Mo(PF3)6 on H-precovered Mo(110) (4.6 H/nm²), surface cell area 1.75 nm²
functional: rev-vdW-DF2
remark: a ligand is bound by another atom than usual
Bader charge on the adsorbate (net): -0.68 e
change in surface work function after adsorption: 0.53 eV
highest harmonic wavenumber of the adsorbate: 899 cm^-1

CHCCHCHC/Pt(111)
functional: rev-vdW-DF2
Bader charge on the adsorbate (net): -0.19 e
adsorption-induced work function change at a coverage of one adsorbate per 1.29 nm²: -0.80 eV
highest harmonic wavenumber of the adsorbate: 3091 cm^-1

SiI3 adsorbed on the (110) facet of tetragonal-phase MoSi2 terminated by molybdenum and silicon
functional: rev-vdW-DF2
Bader charge on the adsorbate (net): -0.50 e
adsorption-induced work function change at a coverage of one adsorbate per 1.25 nm²: 0.39 eV
highest harmonic wavenumber of the adsorbate: 372 cm^-1

oxygen adatom on oxygen-precovered ruthenium (10-15) (8.9 × 10¹⁴ preadsorbed atoms/cm²), surface cell area 1.69 nm²
functional: rev-vdW-DF2
remark: the layer rearranges into a lower form than its reference; the search may have missed a lower arrangement of the layer
Bader charge on the adsorbate (net): -0.82 e
change in surface work function after adsorption: 0.04 eV
highest harmonic wavenumber of the adsorbate: 478 cm^-1

Rh(CO) on Al/Rh-terminated RhAl(110) with 4.9 preadsorbed AlCl per nm², surface cell area 1.01 nm²
functional: rev-vdW-DF2
Bader charge on the adsorbate (net): -2.16 e
change in surface work function after adsorption: 0.59 eV
highest harmonic wavenumber of the adsorbate: 2029 cm^-1

CH2OH on MeCp-covered Rh(111) (MeCp coverage 1.9 nm⁻²), surface cell area 1.57 nm²
functional: rev-vdW-DF2
Bader charge on the adsorbate (net): -0.16 e
change in surface work function after adsorption: -0.05 eV
highest harmonic wavenumber of the adsorbate: 3429 cm^-1

CH2 adsorbed on Ir(111) precovered with 1.9 (EtCp) per nm², 1.61 nm² cell
functional: rev-vdW-DF2
remark: an adsorbed state may be short-lived
Bader charge on the adsorbate (net): -0.27 e
change in surface work function after adsorption: -0.03 eV
highest harmonic wavenumber of the adsorbate: 2951 cm^-1

Al(N(CH3)2)2 surface species on the Al-terminated (10-11) facet of Ni2Al3
functional: rev-vdW-DF2
Bader charge on the adsorbate (net): -0.86 e
adsorption-induced work function change at a coverage of one adsorbate per 1.21 nm²: -0.80 eV
highest harmonic wavenumber of the adsorbate: 2995 cm^-1

atomic Cl adsorbed on Ni/Si-terminated NiSi(111) precovered with 1.3 iPr-amd per nm², 1.54 nm² cell, iPr-amd: N,N'-diisopropylacetamidinate
functional: rev-vdW-DF2
Bader charge on the adsorbate (net): -0.75 e
change in surface work function after adsorption: 0.12 eV
highest harmonic wavenumber of the adsorbate: 300 cm^-1

SiCl4 adsorbed on Si-terminated PtSi(011) (b < a < c) precovered with 5.1 Cl nm⁻², surface cell area 1.58 nm²
functional: rev-vdW-DF2
Bader charge on the adsorbate (net): 0.00 e
change in surface work function after adsorption: 0.01 eV
highest harmonic wavenumber of the adsorbate: 592 cm^-1

SiH4 adsorbate on tetragonal WSi2(112) (Si termination) precovered with N(CH3)2 at 4.0 nm⁻², surface cell area 1.24 nm²
functional: rev-vdW-DF2
Bader charge on the adsorbate (net): 0.00 e
change in surface work function after adsorption: 0.03 eV
highest harmonic wavenumber of the adsorbate: 2178 cm^-1

fluorinated wz-ZnO(10-10) (11.9 F/nm²) with adsorbed WCl5, molecular adsorption, coverage 0.75 nm⁻²
functional: r2SCAN+rVV10
remark: partly dissociated, with a bond stretched by over 18%; the surface is metastable, as it has a lower form; at best metastable, as a reacted form is lower in r2SCAN+rVV10; a bond of the surface opens
Bader charge on the adsorbate (net, positive for electron loss): -0.15 e
vacuum level shift upon adsorption: -0.33 eV
absolute Hirshfeld spin moment of the adsorbate: 1.00 μ_B